Calculated properties

| crystal | space group | theory | formation energy from the elements [eV/atom] | experiment |
|---|---|---|---|---|
| V2B2C | R-3m | GGA-PBEsol | -0.65 | - |
| K2(NO3)(N3) | P-42_1m | r²SCAN+rVV10 | -0.72 | - |
| Hf6O2N | P-31m | r²SCAN | -1.70 | - |
| La6In2B | Fm-3m | r²SCAN | -0.38 | - |
| ScTa3S6 | P6_322 | HSE | -1.55 | - |
| TiNb2 | P-3m1 | r²SCAN | 0.01 | - |
| BiNOF6 | P-1 | r²SCAN+rVV10 | -1.58 | - |
| BeS2 | Pa-3 | r²SCAN | -0.51 | - |
| Ca2Cu3Zn14 | R-3m | r²SCAN | -0.23 | - |
| ThRu4As10P2 | Pmmm | r²SCAN | -0.57 | - |
| CuCmO2 | P6_3/mmc | r²SCAN+U | -2.43 | - |
| ScGeTe3 | R-3 | r²SCAN | -0.78 | - |
| Sr2Ru2O7 | Cmc2_1 | r²SCAN | -1.94 | - |
| ordered ZnSn0.5Si0.5N2 | Pc | r²SCAN | -0.52 | - |
| Ge3As4 | I-42m | r²SCAN | 0.00 | - |
| MgNbTe2Cl | P3m1 | HSE06+D3 | -1.02 | - |
| kesterite Ag2ZnGeS4 | I-4 | r²SCAN | -0.49 | Ag2ZnGeS4 (phase not stated): formation enthalpy -449.2 kJ/mol (298.15 K, from equilibrium with GeS, GeS2 and ZnS, extrapolated from about 500 K, EMF of galvanic cells) |
| Hg3ZnS4 | Pmn21 | r²SCAN+rVV10 | -0.39 | - |
| Mg5GeS6 | P-3m1 | HSE06+D3 | -1.44 | - |
| Ni6TiO8 | Fm-3m | r²SCAN+U+rVV10 | -1.59 | - |
| Y3SbTe2 | Immm | r²SCAN+rVV10 | -1.54 | - |
| Nb2PdTe6 | C2/m | r²SCAN+rVV10 | -0.47 | - |
| SrLaO2(O2) | Cm | r²SCAN | -2.52 | - |
| AgZn2InS4 | I-4 | HSE | -0.75 | - |
| W3B5 | P-62m | r²SCAN | -0.26 | - |
| In2GeSe | I-42d | HSE | -0.30 | - |
| YN | P6_3/mmc | r²SCAN | -1.60 | YN (cubic, Fm-3m): formation enthalpy -299.2 kJ/mol (298 K) |
| Li2BaBiF6 | Fm-3m | r²SCAN | -3.01 | - |
| CaNpO4 | C2/m | r²SCAN+U | -3.17 | - |
| CaV2O4 | P2_1 | r²SCAN+U | -2.78 | - |
| Sc2HfH6 | P-3m1 | r²SCAN+D4 | -0.75 | - |
| InBi2 | P-3m1 | r²SCAN+rVV10 | 0.04 | - |